## Al1 Ga2 N3 (Imm2), (100) surface plane, 9.5 Å film
HSE06@PBE results
CBM depth below vacuum: 3.37 eV

## Ge1 Si7 (P$\bar{4}$3m), As substituting for Ge (AsGe), 1 in 4
PW91 results
substitution energy E$_{sub}$: 0.43 eV

## In2 S1 Se1 (R3m), neutral S vacancy (VS), 28-atom cell, from the pure elements
optB88-vdW results
remark: doubtful: it includes the strain energy of another functional's geometry
energy of formation: 2.50 eV

## As1 In2 P1 (Pmn2$_1$)
LDA results
calculated E$_g$: 0.00 eV